Computed values

| Compound | Symmetry | System | Theory | Remark | Energy of substitution [eV] |
|---|---|---|---|---|---|
| barium bismuth oxide | R3 | Sn(Bi) defect (site 2 of 2), on 1 of 8 sublattice sites | DFT-HSE06 | - | -2.02 |
| hafnium diboride | P-3m1 | Mg(Hf) defect, on 1 of 18 sublattice sites | TM | doubtful: it includes the strain energy of another functional's geometry | 3.11 |
| HfGa2-type TiAl₂ | - | Sn(Ti) defect, on 1 of 8 sublattice sites | PET-OMat-S (machine-learned potential) | - | 2.51 |
| GeBi₄Te₇ | P-3m1 | Sb(Bi) defect (site 2 of 2), on 1 of 12 sublattice sites | DFT (LDA) | doubtful: it includes the strain energy of another functional's geometry | 0.25 |
| CaSO4 | P6422 | Na substituting for Ca, 1 in 6 | DFT-PBEsol | - | 5.47 |
| Ni₆SiS₂ | I4mm | Ga(Si) defect, on 1 of 4 sublattice sites | r²SCAN+SOC | doubtful: it includes the strain energy of another functional's geometry | 0.39 |
| TaNb2Al | P4/mmm | Zr substituting for Ta, 1 in 8 | r²SCAN+rVV10 | - | 0.39 |
| La₂Pd₄As₃P | P-4m2 | Au(Pd) defect (site 1 of 3), on 1 of 16 sublattice sites | AM05 | doubtful: it includes the strain energy of another functional's geometry | 0.79 |
| Co₂ZrSi₂ | I4/mmm | In(Co) defect, on 1 of 10 sublattice sites | DFT (LDA) | doubtful: it includes the strain energy of another functional's geometry | 3.39 |
| EuCr₂As₂ | Immm | Ni(Cr) defect, on 1 of 16 sublattice sites | PET-OMat-S (machine-learned potential) | - | -0.79 |
| In₆GaTe₄Se₃ | Cm | S(Se) defect (site 3 of 3), on 1 of 9 sublattice sites | DFT-HSE06 | - | 0.16 |
| Sn₂CN₂O | Pccn | Br(O) defect, on 1 of 8 sublattice sites | DFT-r2SCAN | - | 3.66 |
| Mg3Y2Si3N8 | Pm | Al substituting for Si (site 2 of 2), 1 in 6 | r²SCAN+rVV10 | doubtful: it includes the strain energy of another functional's geometry | 1.29 |
| SnGeSi₆ | Amm2 | C(Ge) defect, on 1 of 4 sublattice sites | DFT (LDA) | - | 1.88 |
| IrNi | R-3m | Cu(Ni) defect, on 1 of 16 sublattice sites | DFT-HSE06 | doubtful: it includes the strain energy of another functional's geometry | 0.04 |
| CaIn₂As₂O₇ | R32 | Bi(As) defect, on 1 of 6 sublattice sites | MS1 | doubtful: it includes the strain energy of another functional's geometry | 0.62 |